Simulation summary

Q: What does r²SCAN give for the point defect V_Zn⁰ in BaCaInZn in F-43m, cubic (32-atom cell, μ_i = μ_i(pure element))?
A: The E_form is 0.4 eV.

Task: estimate the HSE06 result for the point defect Y_Au⁰ (site 2 of 2) in Au2PtY in I-4m2, tetragonal (36-atom cell, μ_i = μ_i(pure element)) (remark: doubtful: it includes the strain energy of another functional's geometry).
Answer: E_form 0.0 eV

Q: What does r²SCAN give for the point defect Cd_Au in AuSiSr in P-6m2, hexagonal (1 out of 8)?
A: The substitution energy is 1.0 eV.

Q: What does HSE06 give for the point defect Zn_Al (8-fold site) in Al4Co2Sc3 in P-6, hexagonal (1 out of 12) (remark: doubtful: the cells may be in different spin or electronic states, so their differences needn't come from the stated change)?
A: The near-Fermi-level density of states (DOS, window half-width ≈ 0.4 eV) is 0.309 states/eV per atom, the DOS spin polarization near E_F is -6.22 %, the cell spin magnetic moment is 4.322 Bohr magnetons and the maximum local spin moment is 1.689 Bohr magnetons.

Task: estimate the r²SCAN result for Ba4Ge9Si3 in Cm, monoclinic.
Answer: near-Fermi-level density of states (DOS, window half-width ≈ 0.4 eV) 0.366 states/eV per atom

Task: estimate the r²SCAN result for the point defect V_K⁰ (site 1 of 2) in FeK3O9Ta2 in P-3m1, trigonal (30-atom cell, μ_i = μ_i(pure element)).
Answer: E_form 4.7 eV

Task: estimate the AM05 result for the (10-10) surface of Sr2CaAg6 in P6/mmm (14.1 Å film) (remark: doubtful: it includes the strain energy of another functional's geometry).
Answer: surface energy 0.8 J m-2

Q: What does HSE12s give for the point defect P_O (site 2 of 2) in InO3Sc in R3, rhombohedral (1 out of 24)?
A: The computed energy of the lowest unoccupied state relative to the highest occupied state is 1.596 eV, the cell spin magnetic moment is 1 Bohr magnetons and the maximum local spin moment is 0.455 Bohr magnetons.

Q: What does SOGGA give for VPtB in Cmcm (remark: doubtful: it includes the strain energy of another functional's geometry)?
A: The ΔH_f is -0.7 eV per atom.

Task: estimate the HSE06 result for Se4SiZn2 in I-42d, tetragonal.
Answer: computed band-gap energy 2.4 eV

Task: estimate the HSE06 result for the Cd5SeTe4 (010) surface in Imm2, orthorhombic (11.3-Å-thick slab).
Answer: ionization potential (IP) 5.8 eV

Task: estimate the MACE-MPA-0 (machine-learned potential) result for Pt2Si3Y3 in Cmcm, orthorhombic.
Answer: Hill-averaged shear modulus G_H 53.71 GPa, E_Hill 136.6 GPa, Hill-averaged Poisson ratio 0.272, v_L (polycrystal) 4.689 km s⁻¹, aggregate shear-wave velocity V_S 2.626 km s⁻¹ and Debye characteristic temperature from elastic data 321.9 K

Task: estimate the HSE06 result for Cd4S3Te in Cm, monoclinic.
Answer: unit-cell edge length a 7.407 Å, b 4.276 Å, c 14.25 Å, calculated density 5.033 g cm⁻³, ⟨d_NN⟩ 2.579 Å and mean Te–neighbor distance (4 nearest neighbors) 2.775 Å

Task: estimate the AM05 result for a neutral Ge interstitial in Zr5TaGe4 in P4/m (30-atom cell).
Answer: near-Fermi-level density of states (DOS, window half-width ≈ 0.4 eV) 0.523 states/eV per atom

Task: estimate the DD-r²SCANH result for BeCd3Se2Te2 in Cmm2, orthorhombic.
Answer: computed band-gap energy 1.9 eV

Task: estimate the PBEsol result for the point defect Ga_Zn⁰ in Ga5ScZn in P4/mmm, tetragonal (28-atom cell, μ_i = μ_i(pure element)).
Answer: E_form 0.4 eV

Task: estimate the PBEsol+DMFT result for the point defect v_Se⁰ (site 3 of 9) in MoSSe9V4 in R3m, rhombohedral (periodic cell with 45 atoms).
Answer: largest paramagnetic-state d-shell local moment at long times 0.914 Bohr magnetons and largest equal-time local magnetic moment of any d shell 2.000 Bohr magnetons

Task: estimate the OFR2 result for As4P3SY8 in R-3m, rhombohedral.
Answer: near-Fermi-level density of states (DOS, window half-width ≈ 0.4 eV) 0.169 states/eV per atom

Task: estimate the HSE06 result for the CoGa4LaRh2 (11-20) surface in R-3m, rhombohedral (6.2-Å-thick slab).
Answer: near-Fermi-level density of states (DOS, window half-width ≈ 0.2 eV) 0.433 states/eV per atom

Task: estimate the r²SCAN+D3(BJ)-ATM result for the (010) surface of Ti3Mo5 in C2/m (9.0 Å film).
Answer: surface energy 2.7 J m-2

Q: What does r²SCAN give for Sb substituting for As (next to 4 Y and 2 Zr) in Y3ZrAs4 in Cmmm (1 in 16)?
A: The near-Fermi-level density of states (DOS, window half-width ≈ 0.4 eV) is 0.253 states/eV per atom.

Q: What does SevenNet-l3i5 (machine-learned potential) give for the point defect N_O (site 1 of 3) in RuO2 (ruthenium dioxide) in C2/m, monoclinic (1 out of 24)?
A: The substitution energy is 2.5 eV.

Q: What does PBEsol give for the Cl5Fr2MoO (100) surface in I4mm, tetragonal (3.6-Å-thick slab)?
A: The ionization potential (IP) is 5.1 eV.

Task: estimate the vdW-DF3-opt1 result for Al substituting for Zn in CaZnGe in P63/mmc (1 in 8).
Answer: near-Fermi-level density of states (DOS, window half-width ≈ 0.4 eV) 0.319 states/eV per atom

Task: estimate the OFR2 result for the point defect B_C (site 2 of 2) in C6HfNb2Ti3 in C2/m, monoclinic (1 out of 18).
Answer: near-Fermi-level density of states (DOS, window half-width ≈ 0.4 eV) 0.267 states/eV per atom

Task: estimate the HSE06 result for the half-Heusler MgPdSb (110) surface (19.9-Å-thick slab).
Answer: near-Fermi-level density of states (DOS, window half-width ≈ 0.2 eV) 0.344 states/eV per atom

Q: What does PBEsol give for Li2HfCl6 (lithium hafnium chloride) in R-3, rhombohedral (remark: doubtful: it includes the strain energy of another functional's geometry)?
A: The ΔH_f is -1.9 eV per atom.

Q: What does r²SCAN+SOC give for the (110) surface of MgIrRhAl in F-43m (8.5 Å film) (remark: doubtful: it includes the strain energy of another functional's geometry)?
A: The surface energy is 2.2 J m-2.

Q: What does MACE-MPA-0+D3(BJ) (machine-learned potential) give for the point defect Cs_Ba in AgBaBi in P6_3/mmc, hexagonal (1 out of 8)?
A: The substitution energy is 1.9 eV.

Q: What does PBE0-1/3 give for the point defect Ga_In⁰ (site 4 of 7) in GaIn7P7Sb in Cm, monoclinic (periodic cell with 32 atoms)?
A: The computed maximum gap around the Fermi energy is 1.851 eV and the computed energy of the lowest unoccupied state relative to the highest occupied state is 1.851 eV.

Task: estimate the PET-MAD-S 1.6 (machine-learned potential) result for Sc2RhZn in Fm-3m.
Answer: ΔH_f -0.7 eV per atom

Task: estimate the MS-B86bl result for the Ir5Pt (100) surface in Cmmm, orthorhombic (7.7-Å-thick slab) (remark: doubtful: it includes the strain energy of another functional's geometry).
Answer: surface energy 3.1 J m-2